DFT results

According to r2SCAN+rVV10, monoclinic TaZrTe4 (space group C2/m, no. 12) has an average volume per atom of 28.9 A^3/atom.
At the r2SCAN+rVV10 with HSE06 band edges level, the S vacancy in triclinic Tl2SiS3 (space group P-1, no. 2) (2i site at (0.13, 0.51, 0.23)) (remark: further charges may be stable) shows a number of singly occupied orbitals in the +2 charge state of 0.00, a number of singly occupied orbitals in the +1 charge state of 1, a number of singly occupied orbitals in the 0 charge state of 0.00 and a number of singly occupied orbitals in the -2 charge state of 0.00.